Simulation summary

InCuRh₂B (P4/mmm) by r²SCAN => CIELAB lightness 73, CIELAB a* -4, b* (CIELAB color) 0.00, chroma (C*_ab) 4
antiperovskite Mg3AsN (Pm-3m) by r²SCAN => EFG tensor eigenvalue V_zz for Mg -4.67 ×10²¹ V/m², EFG asymmetry parameter η at the Mg site 0.00, absolute value of eQV_zz/h at the magnesium nucleus 22.5 MHz, highest Mg NQR frequency 6.74 MHz, EFG tensor eigenvalue V_zz for As 0.00 ×10²¹ V/m², EFG tensor eigenvalue V_zz for N 0.00 ×10²¹ V/m²
VInCaF₆ (P312) by r²SCAN+U => dE_g/dP -115 meV/GPa, computed V(dE_g/dV) 3.11 eV, computed hydrostatic deformation potential of the lowest direct gap (dE/d ln V) 3.12 eV, relative change in magnetic moment per unit volumetric strain, (dM/M)/(dV/V) 0.01, incompressibility K 27.1 GPa
Ru₂Sc₂Y (P4/mbm) by r²SCAN => CIELAB lightness 78, CIELAB a* 0.00, b* (CIELAB color) 0.00, chroma (C*_ab) 1
Ca3Mg2Au2P4 (P-3m1) by r²SCAN => Ca 3d PDOS at E_F (states/eV/Ca atom) 0.007, Au 5d PDOS at E_F (states/eV/Au atom) 0.010, P 3p PDOS at E_F (states/eV/P atom) 0.015
C₁₄H₁₂N₂O₅ (P1̄) by r²SCAN + spin-orbit coupling => spin-orbit-induced spin splitting in the valence band 0.00 meV, valence-band spin-splitting constant 0.00 eV Å, spin-splitting energy ΔE (CB) 0.00 meV, conduction band spin splitting parameter α_c 0.00 eV Å
Rh₈La₃Ca (R3m) by r²SCAN => ε_2^inter(0.5 eV) 51, ε_2^inter(0.75 eV) 61, ε_2^inter(1 eV) 58, ε_2^inter(1.25 eV) 47, ε_2^inter(1.5 eV) 43, ε_2^inter(2 eV) 21
Au₆Rb₄S₅ (P6̄2c) by HSE => computed smallest valence-to-conduction band separation at the same k-point 2.44 eV, computed E_g (with SOC) 2.32 eV, computed smallest same-k valence-to-conduction gap with SOC 2.32 eV
Mn₂La₂C₃ (C2/m) by r²SCAN => plasma frequency 2.59 eV, RMS Fermi velocity 2.96 ×10⁵ m/s, ρ·λ 22.8 ×10⁻¹⁶ Ω m², lowest plasma frequency ω_p 1.81 eV, maximum plasma frequency 3.38 eV, ρλ along the most favorable axis 14.6 ×10⁻¹⁶ Ω m²
Pt₈Sc₃Ca (R3m) by r²SCAN => electronic density of states N(E_F) with SO coupling 0.63 per eV per atom, cohesive energy E_c including the spin-orbit interaction 5.60 eV per atom
HgSrNa₂Br₆ (R3) by r²SCAN+rVV10 shifted to the HSE06 gap => refractive index in the long-wavelength limit 1.86, electronic part of the relative permittivity (ε_el) 3.44, refractive index at 589 nm 1.92, long-wavelength birefringence 0.010, birefringence at 589 nm 0.010, Abbe number (ν_d) 18
Sr₂P₂Se₆ (P2₁/c) by r²SCAN+rVV10 => C46 -2.9 GPa
Ta₃B₂ (P4/mbm) by r²SCAN => C11 562 GPa, C12 117 GPa, C13 150 GPa, C33 491 GPa, C44 216 GPa, C66 168 GPa
ordered V₃W₀.₅Mo₀.₅ (P4/mmm) by r²SCAN => formation enthalpy -0.1 eV per atom
ordered AlAs₀.₅P₀.₅ (I4̄2d) by r²SCAN => effective mass of holes in the a–b plane 0.57 m_e, effective mass of holes in the c direction 0.57 m_e
Sn₂InIr₂RhY₃ (Amm2) by r²SCAN => d_NN(Rh–Sn) 2.72 Å, d_NN(Rh–In) 2.78 Å, d_NN(Ir–Sn) 2.82 Å, d_NN(Y–Ir) 2.96 Å